Simulation summary

According to N12, ordered InSe₀.₇₅S₀.₂₅ (space group Pm, monoclinic) has a mean electron effective mass of 0.12 electron masses.
At the HSE06 level, Cl substituting for Te (3-fold site) in AsTe2 (space group C2/m) (1 in 24) (remark: doubtful: the cells may differ in a second way, such as a distortion that only some of them made, so their differences needn't come from the stated change) shows a calculated gap between filled and empty levels of 0.000 eV.
According to AM05, In incorporated on the Ti sublattice (In_Ti) (5-fold site) in GeHfO₈Ti₂ (space group Cm, monoclinic) (sublattice concentration 1/6) has a net spin moment of the cell of 1 μB and a largest spin moment on one atom of 0.638 μB.
According to r2SCAN+rVV10, the (010) surface of Na3SbCo2O6 (space group C2/m) (13.6 Å film) (remark: doubtful: it includes the strain energy of another functional's geometry) has a surface energy of 0.67 J/m².
At the mBEEF level, Li2MnTeO6 (space group C2) shows a largest spin moment on one atom of 2.797 μB.
At the r²SCAN level, a (010) slab of Cs₂H₅N (space group Cm, monoclinic) (film 4.4 angstroms in thickness) shows an ionization potential of 3.33 eV.
According to optPBE-vdW, the (010) surface of Ga2AlBAs4 (space group Cm) (9.6 Å film) (remark: doubtful: it includes the strain energy of another functional's geometry) has a surface energy of 0.65 J/m².
According to r²SCAN, Al₅In₃Pt₆Si (space group R3, rhombohedral) has a transverse speed of sound in a polycrystal of 2.455 km/s and an elastic Debye temperature of 317.0 K.